First-principles data

| formula | space group | theory | volume [Å³ per atom] |
|---|---|---|---|
| tetragonal Cr-Fe-Al compound CrFe5Al4 | P4/mmm | SevenNet-l3i5 (machine-learned potential) | 12 |